WC predicts that Hg2MgSTeSe in No. 1 (remark: doubtful: it includes the strain energy of another functional's geometry) has an enthalpy of mixing ΔH_mix from the Cm end members MgHg2STe2 and MgHg2SSe2 of -7.932 meV/atom.
DFT (r2SCAN) predicts that the point defect Au_Rh (site 1 of 3) in Rh5La2B4 in No. 69 (substitution level 1/15) has a unit-cell parameter a of 5.535 Å, a unit cell dimension b of 10.18 Å, a c of 11.29 Å, a ⟨d⟩ from the doped site to its 4 NNs of 2.265 Å and a relative change in volume per atom of 1.319 %.
revTPSS predicts that an InBi3Te6(010) slab in No. 36 (7.6 Å thin film) has a conduction band minimum below the vacuum level of 4.26 eV.
hybrid DFT (HSE06) gives an AgMgCl3(11-20) slab in No. 148 (6.5 Å thin film) an ionisation energy of 7.98 eV.
DFT (r2SCAN) predicts that a neutral Mn-on-Co antisite (site 2 of 3) in MnCo5Ga6 in Immm (24-atom cell) has a near-Fermi-level density of states (DOS, window half-width ≈ 0.4 eV) of 0.412 states/eV per atom, a spin polarisation near the Fermi level of -2.24 %, a net spin magnetic moment per cell of 16.66 μ_B and a maximum spin magnetic moment on a single atom of 3.436 μ_B.
DFT (PBEsol) gives Na substituting for Ge in beta-MoGe2 in I4/mmm (1 in 18) a near-Fermi-level density of states (DOS, window half-width ≈ 0.4 eV) of 0.382 states/eV per atom.
r2SCAN+SOC predicts that the point defect Al_Zn in Zn2AgLa in No. 225 (substitution level 1/16) has a near-Fermi-level density of states (DOS, window half-width ≈ 0.4 eV) of 0.420 states/eV per atom.
DFT (r2SCAN) gives a neutral Au-on-Ag antisite (11-fold site) in Au4Ag7 in P-6m2 (33-atom cell) a near-Fermi-level density of states (DOS, window half-width ≈ 0.4 eV) of 0.265 states/eV per atom.
SCAN+rVV10 gives a (001) film of ScNiAl2 (about 13 Å thick, with Sn for the outermost Al) a calculated band-gap energy of 0.00 eV.
HISS gives the (110) surface of KNaPdSe2 in Cmc21 (14.3 Å film) a calculated band-gap energy of 0.19 eV.
r2SCAN+D3(BJ)-ATM gives an AlCuCa(100) slab in No. 62 (10.5 Å thin film) a work function φ of 3.92 eV.
M06-SX predicts that the point defect Be_N in CN in No. 58 (substitution level 1/16) has a calculated largest energy gap near the Fermi level of 2.823 eV, a calculated energy separation between the highest filled and lowest empty states of 1.219 eV, a net spin magnetic moment per cell of 0.993 μ_B and a maximum spin magnetic moment on a single atom of 0.254 μ_B.
DFT (r2SCAN) predicts that the point defect Sn_Zr in VTi2Zr2N5 in No. 166 (substitution level 1/8) (remark: doubtful: the cells may differ in a second way, such as a distortion that only some of them made, so their differences needn't come from the stated change) has a substitutional energy of 6.47 eV.
PBEsol+DMFT predicts that a (100)-oriented film of FeCaC (film thickness ~12 Å, plane indexed on the ordered lattice, Y replacing the outermost Ca atoms) has a maximum long-time d-shell magnetic moment in the paramagnetic phase of 0.296 μ_B, a max. instantaneous d moment of 1.771 μ_B and a ratio of the quasiparticle effective mass to the band mass of 1.182.
DFT (LDA) predicts that a SnCu2Sc2(110) slab in No. 65 (15.8 Å thin film) has a near-Fermi-level density of states (DOS, window half-width ≈ 0.2 eV) of 0.826 states/eV per atom.
hybrid DFT (HSE06) gives FeZr2Si2 in No. 12 a calculated band-gap energy of 0.00 eV.